First-principles data

When the reaction Zr(NEtMe)4 → Zr(NEtMe)3* + NEtMe* (dissociative adsorption) on clean TiN(100) (1.16 nm² cell) is calculated with r2SCAN+rVV10 (remark: this method missed its lab check on barriers; a higher saddle may lie on the way; crowded by its periodic images; the saddle covers only a later part of the step), the activation energy with respect to the adsorbed reactant is 1.10 eV, the ΔE‡ measured from the infinitely separated reactants is -1.93 eV and the overall activation energy, largest rise from any state to a later one is 1.10 eV.
We ran r²SCAN on an O atom (bonded to 2 In and 2 Zn; 2.74 Å from the defect) at an O vacancy with one H 2.2 Å away (charge -1; as H on metal; the missing O was bonded to 2 In and 1 Zn; the metals nearest to the vacant site are In at 1.6 Å, In at 1.8 Å, Zn at 2.3 Å, In at 3.2 Å and In at 3.3 Å) in amorphous InZnO_x (In/Zn = 1/1) (remark: not checked against measurements; a learned potential made the glass; the structure isn't a minimum in HSE06; it may ionize in a larger cell; metals trap two of the electrons, and in HSE06 such forms are almost never as stable as charge +1; without the cell's charged background, about 0.2 eV higher per unit of positive charge; with the core hole its sign may differ) and found that its initial-state oxygen 1s core-electron binding energy minus its mean value in the film without defects is 0.08 eV and its defect-induced initial-state shift in the O 1s binding energy of the same atom is 0.14 eV.
We ran PBEsol on a single Co adatom on Al(111) with Mo in a quarter of its top layer (remark: the adatom is metastable, as it's lower once it enters or rearranges the surface; the adatom is partly embedded, or the surface buckles under it; functionals disagree on its spin; the added element's arrangement is assumed) and found that its energy change for site exchange with a surface atom is -0.848 eV.
We ran r2SCAN+rVV10 on the reaction CH4(g) → CH3* + H* (dissociative adsorption; CH3 goes to the In adatom and H to the N rest atom) at an adatom and the nearest rest atom (bare In and bare N) on InN(000-1)-(2×2)-In_ad, clean surface (1.30 nm² cell) and found that its QTAIM (Bader) charge of the reacting N atom at the transition state is -1.29 e, its QTAIM (Bader) charge of the reacting In atom at the transition state is 0.97 e, its QTAIM (Bader) charge of the reacting C atom at the transition state is -0.14 e and its QTAIM (Bader) charge of the reacting H atom at the transition state is 0.26 e.
We ran DD-PBE0 on HSE06 geometries on Ga on Si's site next to interstitial Cr in diamond cubic Si (Fd-3m) (charge 0, spin 5/2, about C3v symmetry, nucleus: Ga with 4 Si at 2.33 to 2.47 Å and 1 Cr at 2.51 Å, part of the defect, 2.51 Å from the atom with the most spin) and found that its spin-up minus spin-down electron count in the atom's Voronoi cell is 0.073 electrons.
When the reaction Hf(CH3)2Cp2* → Hf(CH3)2(Cp)* + (Cp)* on Si-terminated HfSi(210) (axes b < c < a) is calculated with harmonic transition-state theory on optB88-vdW//rev-vdW-DF2 (remark: the same calculation in rev-vdW-DF2 missed its lab check on barriers; DFT didn't follow the whole path), the log10(kf/s⁻¹) at 200 °C is -0.3, the log10(kf/s⁻¹) at 300 °C is 1.9, the log10(kf/s⁻¹) at 400 °C is 3.4, the log10 of the reverse rate constant in s⁻¹ at 300 °C, per site at unit coverages is -7.3 and the log10 of the reactive sticking probability at 300 °C is -4.7.
We ran DD-RSH-CAM on Bi_P in cubic Al3 In1 P4 (#215) (an ordered alloy) and found that its luminescence band width at room temperature for capture of an electron by the defect with charge +1 is 0.30 eV.
When interstitial H in θ-Al2O3 (C2/m) (net spin 0 μB at charge +1 and 1 μB at charge 0) is calculated with DD-r2SCAN + one-dimensional multiphonon theory with HSE06 coupling (remark: one charge is never the lowest (negative U); from an extrapolated curve; other routes probably dominate; near or past the s-wave limit, so it only shows fast capture; such values missed their lab check badly, and real capture can be far faster), the electron capture cross section by direct multiphonon emission at room temperature for the defect in charge state +1 is 4.7e-13 cm².